At the HSE level, a Ga atom (bonded to 4 O at 1.80 to 1.94 Å; 3.7 Å from the defect's centre; 1.1 Å into the amorphous In3GaZn2O8 from the interface) at an O vacancy with added 2 H (charge +4; 0.3 Å into the amorphous In3GaZn2O8 from the interface) in a stack of amorphous HfO2 on amorphous In3GaZn2O8 (remark: one small model of the interface; includes a wider rearrangement of the stack; the passivant doesn't stay bonded at the defect) shows an intrinsic-atomic-orbital (IAO) charge of Ga (ground state) of 1.01 e.